Cs3RbBr4F4 (Amm2) by HSE06 -> crystal density 3.948 g/cm3, average nearest-neighbor distance 2.587 Å, cell length a 6.075 Å, length of lattice vector b 6.072 Å, cell parameter along the c axis 20.07 Å, mean bond length at the Rb site for 5-fold coordination 2.977 Å